initially bare InP(110), after adsorbing 8.2 I per nm² (1.47 nm² cell) was studied in r2SCAN+rVV10 (remark: a rebuilt layer, which a real surface needn't reach), where its mean Bader charge before the modification (lifted surface In bonded to 4 I of the added atoms) equals 0.87 e and its mean Bader charge after the modification (lifted surface In bonded to 4 I of the added atoms) equals 1.15 e.
Cl/In0.5Ga0.5As(110) with 1.4 Cl atoms nm⁻² adsorbed on the originally clean surface (1.46 nm² cell) was studied in r2SCAN+rVV10 (remark: a rebuilt layer, which a real surface needn't reach; the alloy is an ordered stand-in), where its mean Bader charge before the modification (surface In bonded to 1 Cl of the added atoms) equals 0.74 e, its mean Bader charge after the modification (surface In bonded to 1 Cl of the added atoms) equals 0.84 e, its mean length of the intact back bonds to As before the modification (surface In bonded to 1 Cl of the added atoms) equals 2.599 Å and its mean length of the intact back bonds to As after the modification (surface In bonded to 1 Cl of the added atoms) equals 2.704 Å.
Within r2SCAN+rVV10, initially clean Co(0001) after adsorption of 4.8 H atoms per nm² (0.63 nm² cell) is found to have a mean Bader charge before the modification (surface Co bonded to 1 H of the added atoms) of -0.02 e, a mean Bader charge after the modification (surface Co bonded to 1 H of the added atoms) of 0.08 e, a mean length of the intact back bonds to Co before the modification (surface Co bonded to 1 H of the added atoms) of 2.442 Å and a mean length of the intact back bonds to Co after the modification (surface Co bonded to 1 H of the added atoms) of 2.450 Å.
Within r2SCAN+rVV10, initially clean Mo(100) after adsorption of 7.6 Br atoms per nm² (0.79 nm² cell) (remark: r2SCAN+rVV10's magnetism here may be an artefact) is found to have a mean Bader charge before the modification (surface Mo bonded to 2 Br of the added atoms) of -0.10 e, a mean Bader charge after the modification (surface Mo bonded to 2 Br of the added atoms) of 0.30 e, a mean length of the intact back bonds to Mo before the modification (surface Mo bonded to 2 Br of the added atoms) of 2.713 Å and a mean length of the intact back bonds to Mo after the modification (surface Mo bonded to 2 Br of the added atoms) of 2.812 Å.
initially clean Ru(10-10) after adsorption of 17.4 F atoms per nm² (0.92 nm² cell) was studied in r2SCAN+rVV10 (remark: a rebuilt layer, which a real surface needn't reach; its electronic state is in doubt; r2SCAN+rVV10's magnetism here may be an artefact), where its mean Bader charge before the modification (surface Ru bonded to 1 F of the added atoms) equals -0.04 e, its mean Bader charge after the modification (surface Ru bonded to 1 F of the added atoms) equals 0.32 e, its mean length of the intact back bonds to Ru before the modification (surface Ru bonded to 1 F of the added atoms) equals 2.641 Å and its mean length of the intact back bonds to Ru after the modification (surface Ru bonded to 1 F of the added atoms) equals 2.642 Å.
Within r2SCAN+rVV10, β-Si3N4(0001) terminated with 6.0 NH2 and 6.0 NH per nm², at an adsorbed HF coverage of 0.7 per nm² (1.50 nm² cell) is found to have a mean Bader charge before the modification (lifted surface N bonded to 1 H of the added atoms) of -1.57 e and a mean Bader charge after the modification (lifted surface N bonded to 1 H of the added atoms) of -1.10 e.
Within r2SCAN+rVV10, initially bare hexagonal La2O3(0001), after adsorbing 5.8 HF per nm² (1.20 nm² cell) (remark: a rebuilt layer, which a real surface needn't reach) is found to have a mean Bader charge before the modification (surface O bonded to 1 H of the added atoms) of -1.38 e, a mean Bader charge after the modification (surface O bonded to 1 H of the added atoms) of -1.32 e, a mean length of the intact back bonds to La before the modification (surface O bonded to 1 H of the added atoms) of 2.347 Å and a mean length of the intact back bonds to La after the modification (surface O bonded to 1 H of the added atoms) of 2.637 Å.
Within r2SCAN+rVV10, hydroxylated bixbyite Y2O3(111), with 3.1 bridging OH per nm², after adsorbing 1.0 HCl per nm² (1.94 nm² cell) (remark: a rebuilt layer, which a real surface needn't reach) is found to have a mean Bader charge before the modification (surface O bonded to 1 H of the added atoms) of -1.46 e, a mean Bader charge after the modification (surface O bonded to 1 H of the added atoms) of -1.35 e, a mean length of the intact back bonds to Y before the modification (surface O bonded to 1 H of the added atoms) of 2.211 Å and a mean length of the intact back bonds to Y after the modification (surface O bonded to 1 H of the added atoms) of 2.445 Å.
Within r2SCAN+rVV10, initially unpassivated silicon (111), 2×2 adatom model with rest atoms, after adsorbing 3.9 chlorine atoms per nm² (1.53 nm² cell) is found to have a mean Bader charge before the modification (surface Si bonded to 1 Cl of the added atoms) of 0.24 e, a mean Bader charge after the modification (surface Si bonded to 1 Cl of the added atoms) of 0.73 e, a mean length of the intact back bonds to Si before the modification (surface Si bonded to 1 Cl of the added atoms) of 2.410 Å and a mean length of the intact back bonds to Si after the modification (surface Si bonded to 1 Cl of the added atoms) of 2.436 Å.
Si0.5Ge0.5(100)-(2×1), with one H on each dimer atom, after adsorbing 4.9 HCl per nm² (1.23 nm² cell) was studied in r2SCAN+rVV10 (remark: a rebuilt layer, which a real surface needn't reach; one random arrangement of the alloy), where its mean Bader charge before the modification (surface Si bonded to 1 H of the added atoms) equals 0.50 e.
Within r2SCAN+rVV10, initially bare MgO(100), after replacing 5.7 O per nm² by 2 Cl each (1.41 nm² cell) (remark: a rebuilt layer, which a real surface needn't reach) is found to have a mean Bader charge before the modification (lifted surface Mg bonded to 5 Cl of the added atoms) of 1.74 e, a mean Bader charge after the modification (lifted surface Mg bonded to 5 Cl of the added atoms) of 1.75 e, a mean length of the intact back bonds to O before the modification (lifted surface Mg bonded to 5 Cl of the added atoms) of 2.098 Å and a mean length of the intact back bonds to O after the modification (lifted surface Mg bonded to 5 Cl of the added atoms) of 2.142 Å.
HF-dosed m-WO3(001), initially clean, at an uptake of 1.8 HF nm⁻² (1.08 nm² cell) was studied in r2SCAN+rVV10, where its mean Bader charge before the modification (surface O bonded to 2 H of the added atoms) equals -0.79 e and its mean Bader charge after the modification (surface O bonded to 2 H of the added atoms) equals -1.22 e.
fluorinated anatase TiO2(101), with 5.2 terminal F and 5.2 bridging F per nm², after adsorbing 1.7 HF per nm² (1.16 nm² cell) was studied in r2SCAN+rVV10 (remark: a rebuilt layer, which a real surface needn't reach), where its mean Bader charge before the modification (lifted surface Ti bonded to 1 F of the added atoms) equals 2.42 e, its mean Bader charge after the modification (lifted surface Ti bonded to 1 F of the added atoms) equals 2.51 e, its mean length of the intact back bonds to F, O before the modification (lifted surface Ti bonded to 1 F of the added atoms) equals 1.979 Å and its mean length of the intact back bonds to F, O after the modification (lifted surface Ti bonded to 1 F of the added atoms) equals 2.061 Å.
initially bare NiSi(010), in the setting Pnma, whose b is the shortest axis, after adsorbing 14.2 S per nm² (1.13 nm² cell) was studied in r2SCAN+rVV10 (remark: a rebuilt layer, which a real surface needn't reach; the starting surface has a lower form), where its mean Bader charge before the modification (surface Ni bonded to 2 S of the added atoms) equals -0.43 e, its mean Bader charge after the modification (surface Ni bonded to 2 S of the added atoms) equals -0.10 e, its mean length of the intact back bonds to Si before the modification (surface Ni bonded to 2 S of the added atoms) equals 2.309 Å and its mean length of the intact back bonds to Si after the modification (surface Ni bonded to 2 S of the added atoms) equals 2.329 Å.
pristine rutile SnO2(110) after adsorption of 7.0 HF/nm² (1.29 nm² cell) was studied in r2SCAN+rVV10 (remark: sensitive to the slab's thickness), where its mean Bader charge before the modification (surface Sn bonded to 1 F of the added atoms) equals 2.53 e, its mean Bader charge after the modification (surface Sn bonded to 1 F of the added atoms) equals 2.65 e, its mean length of the intact back bonds to O before the modification (surface Sn bonded to 1 F of the added atoms) equals 2.035 Å and its mean length of the intact back bonds to O after the modification (surface Sn bonded to 1 F of the added atoms) equals 2.071 Å.
Within r2SCAN+rVV10, initially bare tetragonal SrTiO3(001), SrO-ended, after adsorbing 2.5 HBr per nm² (1.21 nm² cell) is found to have a mean Bader charge before the modification (surface Sr bonded to 1 Br of the added atoms) of 1.61 e, a mean Bader charge after the modification (surface Sr bonded to 1 Br of the added atoms) of 1.62 e, a mean length of the intact back bonds to O before the modification (surface Sr bonded to 1 Br of the added atoms) of 2.674 Å and a mean length of the intact back bonds to O after the modification (surface Sr bonded to 1 Br of the added atoms) of 2.695 Å.
Within r2SCAN+rVV10, initially unpassivated cubic TaN(100) with hydrogen adsorbed to an areal density of 1.3 atoms/nm² (0.77 nm² cell) (remark: the starting surface has a lower form) is found to have a mean Bader charge before the modification (surface Ta bonded to 1 H of the added atoms) of 1.90 e, a mean Bader charge after the modification (surface Ta bonded to 1 H of the added atoms) of 2.04 e, a mean length of the intact back bonds to N before the modification (surface Ta bonded to 1 H of the added atoms) of 2.189 Å and a mean length of the intact back bonds to N after the modification (surface Ta bonded to 1 H of the added atoms) of 2.235 Å.
initially bare GaAs(110), after adsorbing 13.3 H per nm² (1.35 nm² cell) was studied in r2SCAN+rVV10 (remark: a rebuilt layer, which a real surface needn't reach), where its mean Bader charge before the modification (lifted surface Ga bonded to 2 H of the added atoms) equals 0.68 e, its mean Bader charge after the modification (lifted surface Ga bonded to 2 H of the added atoms) equals 1.01 e, its mean length of the intact back bonds to As before the modification (lifted surface Ga bonded to 2 H of the added atoms) equals 2.417 Å and its mean length of the intact back bonds to As after the modification (lifted surface Ga bonded to 2 H of the added atoms) equals 2.509 Å.
GaN (10-10) slab with every top Ga bonded to one F and every top N to one H, after 3.0 N/nm² were exchanged, each N for 3 F (0.99 nm² cell) was studied in r2SCAN+rVV10 (remark: a rebuilt layer, which a real surface needn't reach), where its mean Bader charge before the modification (surface Ga bonded to 1 F of the added atoms) equals 1.73 e, its mean Bader charge after the modification (surface Ga bonded to 1 F of the added atoms) equals 1.79 e, its mean length of the intact back bonds to N before the modification (surface Ga bonded to 1 F of the added atoms) equals 1.941 Å and its mean length of the intact back bonds to N after the modification (surface Ga bonded to 1 F of the added atoms) equals 1.939 Å.
Within r2SCAN+rVV10, the initially clean α-MoO3(010) surface after adsorption of 7.0 HCl molecules per nm² (1.29 nm² cell) (remark: a rebuilt layer, which a real surface needn't reach; the slab may be too thin) is found to have a mean Bader charge before the modification (lifted surface O bonded to 2 H of the added atoms) of -0.96 e and a mean Bader charge after the modification (lifted surface O bonded to 2 H of the added atoms) of -1.24 e.